First-principles data

Al2GaB2N5 (Imm2) | PET-OMat-S (machine-learned potential) | bulk modulus 234 GPa
Cu2As (Fm-3m) | r2SCAN | bulk modulus 112 GPa
Mo3Zr2N5 (P-6m2) | PBEsol | bulk modulus 313 GPa
Al2Li2SSe3 (C2) | PBEsol | bulk modulus 41 GPa
NbHfAsP (P-6m2) | MACE-MPA-0 (machine-learned potential) | bulk modulus 147 GPa
MgCuP (P4/nmm) | r2SCAN | bulk modulus 104 GPa
Ga3In3S3Te2Se (P31m) | PET-OMat-S+D3(BJ) (machine-learned potential) | bulk modulus 29 GPa
Ga2Ag2PtPd3 (I4mm) | SevenNet-l3i5 (machine-learned potential) | bulk modulus 141 GPa
LaIr3Zn2 (P6/mmm) | SevenNet-0 (machine-learned potential) | bulk modulus 149 GPa
V3Se2 (I4/mmm) | r2SCAN+D3(BJ) | bulk modulus 80 GPa
Ba3Ga2O6 (I4/mmm) | PBEsol | bulk modulus 108 GPa
SrMgGe (Pnma) | PET-OMAD-S (machine-learned potential) | bulk modulus 40 GPa